[rev-vdW-DF2] O in place of one Al atom 2.4 Å below the Al(111) surface, O relaxes off the site (remark: metastable, as the impurity lies lower away from the site): height of O above the clean surface's top atoms = -1.64 Å, displacement of O from the lattice site = 1.87 Å, distance from O to the nearest Al = 1.82 Å, Bader charge of O = -1.74 e, largest displacement of a host atom = 0.22 Å
[rev-vdW-DF2] substitutional O on one Si site 0.5 Å below the Si-terminated (112) surface of tetragonal WSi2, optimized geometry has O off its nominal site: height of O above the clean surface's top atoms = 0.37 Å, displacement of O from the lattice site = 1.67 Å, distance from O to the nearest Si = 1.65 Å, Bader charge of O = -1.34 e, largest displacement of a host atom = 0.29 Å
[rev-vdW-DF2] O at a subsurface interstitial site of Ir(111), least strongly bound atom of the O adlayer (10.3 nm⁻², 6 per cell), lowest-energy site at a depth of up to 2.15 Å, other adatoms remaining on the surface: height of O above the clean surface's top atoms = -0.35 Å, distance from O to the nearest Ir = 1.98 Å, distance from O to the nearest O = 2.42 Å, distance from O to the nearest other O of the layer = 2.42 Å, Bader charge of O = -0.85 e
[rev-vdW-DF2] ferromagnetic Co(0001) with one Co atom at a depth of 4.0 Å replaced by O, optimized geometry has O off its nominal site: height of O above the clean surface's top atoms = -3.95 Å, displacement of O from the lattice site = 0.84 Å, distance from O to the nearest Co = 1.89 Å, Bader charge of O = -0.94 e, change in the slab's magnetic moment = -0.8 μB, largest displacement of a host atom = 0.10 Å
[rev-vdW-DF2] subsurface interstitial O under the Al/Rh-terminated RhAl(110) surface, the most weakly bound atom of an adsorbed layer of 5.3 O atoms/nm² (4 per cell), with the others left on the surface, most stable site up to 2.15 Å deep: height of O above the clean surface's top atoms = -0.89 Å, distance from O to the nearest Al = 1.83 Å, distance from O to the nearest Rh = 2.25 Å, distance from O to the nearest other O of the layer = 2.73 Å, Bader charge of O = -1.38 e
[rev-vdW-DF2] subsurface interstitial O under the Ni/Si-terminated NiSi(111) surface, axes b < a < c, 1.3 O atoms/nm², most stable site up to 2.15 Å deep (remark: a host atom moved far off its site; metastable, as a structure with a displaced host atom lies over 1 eV lower): height of O above the clean surface's top atoms = -2.33 Å, distance from O to the nearest Si = 1.77 Å, distance from O to the nearest Ni = 1.97 Å, Bader charge of O = -1.52 e
[rev-vdW-DF2] subsurface interstitial O under the Rh(100) surface, the most weakly bound atom of an adsorbed layer of 10.4 O atoms/nm² (6 per cell), with the others left on the surface, most stable site up to 2.15 Å deep (remark: the layer reconstructs the surface, and other reconstructions may be lower): height of O above the clean surface's top atoms = -0.33 Å, distance from O to the nearest Rh = 1.97 Å, distance from O to the nearest other O of the layer = 2.74 Å, Bader charge of O = -0.90 e
[rev-vdW-DF2] RuAl(110) slab with one O atom substituted at the Ru site 4.2 Å below its Al/Ru-terminated surface, optimized geometry has O off its nominal site: height of O above the clean surface's top atoms = -4.75 Å, displacement of O from the lattice site = 1.15 Å, distance from O to the nearest Al = 1.86 Å, distance from O to the nearest Ru = 2.27 Å, Bader charge of O = -1.42 e, largest displacement of a host atom = 0.09 Å
[rev-vdW-DF2] O in place of one Ru atom 2.2 Å below the Ru/Si-terminated CsCl-type RuSi(110) surface, O relaxes off the site (remark: metastable, as the impurity lies over 1 eV lower away from the site): height of O above the clean surface's top atoms = -2.72 Å, displacement of O from the lattice site = 1.13 Å, distance from O to the nearest Si = 1.76 Å, Bader charge of O = -1.49 e, largest displacement of a host atom = 0.18 Å
[rev-vdW-DF2] Si-terminated PtSi(011) slab with O substituted at one Si site 3.1 Å below the surface, cell edges b₀ < a₀ < c₀, O sits off the site in the optimized structure (remark: a whole plane shifted sideways, so it may depend on the slab's size): height of O above the clean surface's top atoms = -2.27 Å, displacement of O from the lattice site = 1.73 Å, distance from O to the nearest Si = 1.66 Å, Bader charge of O = -1.58 e, largest displacement of a host atom = 1.32 Å
[rev-vdW-DF2] transition state for diffusion of O into the Al-terminated θ-CuAl2(001) surface, θ_O = 9.6 nm⁻² (7 atoms/cell), least-bound adatom between its lowest on-surface minimum and its lowest subsurface minimum at depth ≤ 2.15 Å, rest of the adlayer still adsorbed (remark: the layer reconstructs the surface, and other reconstructions may be lower; a whole plane shifted sideways, so it may depend on the slab's size): height of O above the clean surface's top atoms = -0.30 Å, distance from O to the nearest Al = 1.81 Å, distance from O to the nearest Cu = 2.24 Å, distance from O to the nearest other O of the layer = 2.74 Å, Bader charge of O = -1.64 e
[rev-vdW-DF2] CoSi2(110) slab with one O atom substituted at the Si site 1.9 Å below its Co/Si-terminated surface, optimized geometry has O off its nominal site (remark: metastable, as the impurity lies lower away from the site): height of O above the clean surface's top atoms = -0.04 Å, displacement of O from the lattice site = 2.10 Å, distance from O to the nearest Si = 1.68 Å, distance from O to the nearest Co = 1.87 Å, Bader charge of O = -1.29 e, largest displacement of a host atom = 1.15 Å
[rev-vdW-DF2] O/Cu(111) penetration TS, 2.0 oxygen atoms nm⁻², on the path linking the energetically preferred surface and subsurface (to 2.15 Å depth) positions: height of O above the clean surface's top atoms = -0.16 Å, distance from O to the nearest Cu = 1.82 Å, Bader charge of O = -1.03 e
[rev-vdW-DF2] interstitial O atom in the subsurface layers of the Al/Co-terminated CoAl(110) slab, 1.5 × 10¹⁴ O atoms/cm², most stable position down to a depth of 2.15 Å: height of O above the clean surface's top atoms = -0.84 Å, distance from O to the nearest Al = 1.83 Å, distance from O to the nearest Co = 1.98 Å, Bader charge of O = -1.48 e
[rev-vdW-DF2] interstitial O atom in the subsurface layers of the Al/Ir-terminated IrAl(110) slab, 2.0 × 10¹⁴ O atoms/cm², most stable position down to a depth of 2.15 Å: height of O above the clean surface's top atoms = -1.54 Å, distance from O to the nearest Al = 1.81 Å, distance from O to the nearest Ir = 2.05 Å, Bader charge of O = -1.34 e
[rev-vdW-DF2] TiSi(210) slab with one O atom substituted at the Ti site 3.1 Å below its Si/Ti-terminated surface, axes b < c < a, O relaxes off the site: height of O above the clean surface's top atoms = -2.17 Å, displacement of O from the lattice site = 1.67 Å, distance from O to the nearest Si = 1.83 Å, distance from O to the nearest Ti = 2.02 Å, Bader charge of O = -1.40 e, largest displacement of a host atom = 0.41 Å
[rev-vdW-DF2] Si-terminated MnP-type RhSi(011) with O substituted for one Rh atom 3.3 Å below the surface, cell edges b₀ < a₀ < c₀, O sits off the site in the optimized structure: height of O above the clean surface's top atoms = -3.76 Å, displacement of O from the lattice site = 1.11 Å, distance from O to the nearest Si = 1.76 Å, Bader charge of O = -1.69 e, largest displacement of a host atom = 0.17 Å
[rev-vdW-DF2] Mo/Si-terminated tetragonal MoSi2(110) with one Mo atom at 2.3 Å depth replaced by O, optimized geometry has O off its nominal site: height of O above the clean surface's top atoms = -2.56 Å, displacement of O from the lattice site = 1.27 Å, distance from O to the nearest Si = 1.71 Å, Bader charge of O = -1.67 e, largest displacement of a host atom = 0.36 Å
[rev-vdW-DF2] interstitial oxygen just below the silicon-terminated (10-12) surface of NbSi2, oxygen overlayer of 4.9 atoms/nm² (5 per cell), most loosely bound atom at its most stable interstitial site 2.15–4.3 Å deep, others left adsorbed: height of O above the clean surface's top atoms = -3.40 Å, distance from O to the nearest Si = 1.70 Å, distance from O to the nearest other O of the layer = 4.16 Å, Bader charge of O = -1.68 e
[rev-vdW-DF2] substitutional O at a top-layer Si site of the Si-terminated C54-TiSi2(111) surface, lattice constants ordered a < b < c, oxygen displaced from the site upon relaxation (remark: the clean surface is partly reconstructed): height of O above the clean surface's top atoms = -0.08 Å, displacement of O from the lattice site = 2.36 Å, distance from O to the nearest Si = 1.71 Å, distance from O to the nearest Ti = 1.97 Å, Bader charge of O = -1.41 e, largest displacement of a host atom = 0.27 Å
[rev-vdW-DF2] subsurface interstitial O under the stepped Ru(10-15) surface, 1.0 O atoms/nm², most stable site 2.15 to 4.3 Å deep: height of O above the clean surface's top atoms = -3.38 Å, distance from O to the nearest Ru = 1.88 Å, Bader charge of O = -0.92 e
[rev-vdW-DF2] Si-terminated IrSi(011) slab with O substituted at one Si site 1.5 Å below the surface, cell edges b₀ < a₀ < c₀, O sits off the site in the optimized structure (remark: metastable, as the impurity lies lower away from the site): height of O above the clean surface's top atoms = 0.48 Å, displacement of O from the lattice site = 2.25 Å, distance from O to the nearest Si = 1.72 Å, distance from O to the nearest Ir = 2.17 Å, Bader charge of O = -1.17 e, largest displacement of a host atom = 0.60 Å
[rev-vdW-DF2] Al3Sc(111) slab with one O atom substituted at the Sc site 0.2 Å below its Al/Sc-terminated surface, optimized geometry has O off its nominal site (remark: metastable, as a structure with a displaced host atom lies lower): height of O above the clean surface's top atoms = -0.27 Å, displacement of O from the lattice site = 1.87 Å, distance from O to the nearest Al = 1.81 Å, Bader charge of O = -1.76 e, largest displacement of a host atom = 0.37 Å
[rev-vdW-DF2] saddle point for O migration into the Al-terminated (110) surface of Al3Ti, 1.4 oxygen atoms nm⁻², on the path linking the energetically preferred surface and subsurface (to 2.15 Å depth) positions: height of O above the clean surface's top atoms = -1.80 Å, distance from O to the nearest Al = 1.83 Å, distance from O to the nearest Ti = 2.01 Å, Bader charge of O = -1.71 e